| compound | symmetry | theory | result |
|---|---|---|---|
| AlNi₁₅Hf₄ | P4/mmm | r²SCAN | states at the Fermi level per eV per atom of its element (Hf 5d) 0.057; states at the Fermi level per eV per atom of its element (Ni 3d) 0.26; states at the Fermi level per eV per atom of its element (Al 3p) 0.060 |
| C₅H₅BF₃NO | P1̄ | r²SCAN+rVV10 | energy above hull 218 meV/atom; cohesive energy 5.11 eV/atom; density 1.79 g/cm³ |
| Ta₂K₃AsS₁₁ | Cc | r²SCAN | distance to the next valence band 0.00 eV |
| Mg3SiO4F2 | Pnma | r²SCAN | elastic constant (C11) 216 GPa; elastic constant (C12) 65.9 GPa; elastic constant (C13) 67.1 GPa; elastic constant (C22) 214 GPa; elastic constant (C23) 73.9 GPa; elastic constant (C33) 260 GPa |